DFT results

According to r²SCAN, the rock salt YSe(001) surface (14.2 Å thin film) has a DOS within ~0.2 eV of E<sub>F</sub> of 0.410 states/eV per atom.
At the PBE level, a sheet of trigonal Pt1 Se1 Te1 (P3m1) (N = 4 layers) shows a DOS within ~0.2 eV of E<sub>F</sub> of 0.299 states/eV per atom.
At the PBEsol level, tetragonal vanadium tantalum carbide VTaC<sub>2</sub> (P4/mmm) shows a DOS within ~0.2 eV of E<sub>F</sub> of 0.512 states/eV per atom and an average v<sub>F</sub> of 5.129 10⁵ m/s.
According to PBEsol, tetragonal zinc germanide Zn<sub>3</sub>Ge (I4/mmm) has a DOS within ~0.2 eV of E<sub>F</sub> of 0.339 states/eV per atom and an average v<sub>F</sub> of 12.55 10⁵ m/s.
At the r²SCAN level, a sheet of Ge2Si (I4/mmm) (4 layers) (remark: doubtful: the k-mesh, or the interpolation on it, may be too coarse) shows a DOS within ~0.2 eV of E<sub>F</sub> of 0.381 states/eV per atom.
At the PBEsol level, the (100) face of orthorhombic CoAg<sub>2</sub>Cu intermetallic (Ama2) (4.3 Å thin film) shows a DOS within ~0.2 eV of E<sub>F</sub> of 0.999 states/eV per atom, a spin polarisation near the Fermi level of -74.83 % and a maximum site-projected spin moment of 1.690 μB.
According to r²SCAN, the (100) face of tetragonal IrRh<sub>2</sub>Sn intermetallic (I4/mmm) (4.0 Å thin film) has a DOS within ~0.2 eV of E<sub>F</sub> of 1.060 states/eV per atom.
According to PBEsol, the (110) surface of TiTaSi4 (F222) (8.3 Å film) has a DOS within ~0.2 eV of E<sub>F</sub> of 0.545 states/eV per atom.